We ran DFT-r2SCAN on GaAuNi3La (P2/m) and found that its resistivity times mean free path along worst axis is 19.5 ×10⁻¹⁶ Ω m². When VNb3Ta (C2/m) is calculated with DFT-r2SCAN, the resistivity times mean free path along worst axis is 12.2 ×10⁻¹⁶ Ω m². We ran DFT-r2SCAN on Pt2Zr4O (I4/mmm) and found that its resistivity times mean free path along worst axis is 57.1 ×10⁻¹⁶ Ω m². We ran DFT-r2SCAN on Ta2CrPt9 (P4/mmm) and found that its resistivity times mean free path along worst axis is 50.3 ×10⁻¹⁶ Ω m² and its spin polarisation of current is 32 %. We ran DFT-r2SCAN on Zn3TiSc2 (P4/mmm) and found that its resistivity times mean free path along worst axis is 20.2 ×10⁻¹⁶ Ω m². When Sn3Rh4ScSr2 (P-4m2) is calculated with DFT-r2SCAN, the resistivity times mean free path along worst axis is 36.4 ×10⁻¹⁶ Ω m². When CuNiLaGe2 (P4/nmm) is calculated with DFT-r2SCAN, the resistivity times mean free path along worst axis is 22.2 ×10⁻¹⁶ Ω m². We ran r²SCAN+U on PtNi3Ag3O8 (C2/m) and found that its resistivity times mean free path along worst axis is 50.8 ×10⁻¹⁶ Ω m² and its spin polarisation of current is 100 %. We ran DFT-r2SCAN on Al6Au3La2 (P-62m) and found that its resistivity times mean free path along worst axis is 36.9 ×10⁻¹⁶ Ω m². We ran DFT-r2SCAN on PtPd2B (Pmmn) and found that its resistivity times mean free path along worst axis is 14.9 ×10⁻¹⁶ Ω m². We ran DFT-r2SCAN on Sn3Pd4Ba2Sb (P-4m2) and found that its resistivity times mean free path along worst axis is 59.1 ×10⁻¹⁶ Ω m². We ran DFT-r2SCAN on Hg5Pd2 (P4/mbm) and found that its resistivity times mean free path along worst axis is 14.8 ×10⁻¹⁶ Ω m².